First-principles data

At the r2SCAN+rVV10 level, orthorhombic aluminum monoxycarbide (space group #61) (spin-restricted) shows a volume per atom of 12.0 Å3/atom.
At the r²SCAN level, orthorhombic gallium molybdenum oxide (Ga2MoO6) (space group #60) shows a formation energy from the elements of -2.02 eV per atom.